Calculated properties

formula & symmetry & system & functional & calculated band gap E$_g$ [eV] \\
\hline
orthorhombic InB$_3$N$_3$P & Amm2, orthorhombic & - & HSE06 & 0.00 \\
triclinic C$_{10}$H$_{12}$Br$_2$CuN$_4$O$_2$ & P-1, triclinic & - & r2SCAN+D3(BJ)-ATM & 1.03 \\
rhombohedral Pb$_3$GeS$_3$Se & R3m, rhombohedral & in the unit cell of Pb$_3$SnS$_3$Se & HSE06 & 1.04 \\
trigonal rubidium chromium vanadium chloride (RbCrVCl$_6$) & P-31c, trigonal & (0001)-plane biaxial strain: +0.5% & r2SCANh & 1.58 \\
LaTaO4 & Pbca & +2.4% biaxial strain in the (001) plane & r2SCAN+SOC & 3.40 \\
orthorhombic GaAlNAs & Pmm2, orthorhombic & Pmm2 site ordering, fraction of unlike pairs = 44% & SCAN & 0.00 \\
NbW5Mo2 & I4/mmm & - & HSE06 & 0.00 \\
tetragonal scandium iron aluminum carbide (Sc$_2$FeAlC) & P4/mmm, tetragonal & P = 6 GPa & HSE06 & 0.00 \\
V2Re2Mo3 & C2/m & - & LDA (VWN) & 0.00 \\
GeZrO3 & R3m & - & HSE06 & 4.72 \\
trigonal Ta-W compound Ta$_4$W$_5$ & P-3m1, trigonal & - & WC & 0.00 \\
tetragonal Pb$_4$SSe$_2$Te & I-42m, tetragonal & - & HSE12s & 0.93 \\